Simulation summary

When a nearest-neighbor F_{O}–Sn_{Si} pair in alpha-quartz SiO₂ (space group P3₂21, No. 154) (charge 0, spin 1/2, about C1 symmetry, nucleus: O with 1 Si at 1.59 Å and 1 Sn at 1.93 Å, 1.93 Å from the atom with the most spin) is calculated with PBEsol on HSE06 geometries, the isotropic ¹⁷O hyperfine constant A_iso is -76.0 MHz, the A_dip(¹⁷O) (A∥ = A_iso + 2A_dip) is -18.1 MHz, the ¹⁷O quadrupolar coupling constant C_Q is -5.12 MHz and the net unpaired spin inside the atomic Voronoi polyhedron is 0.114 electrons.